Calculated properties

Heusler Ru2MnSb, (111) surface by r2SCAN+rVV10 -> surface energy 2.5 J/m2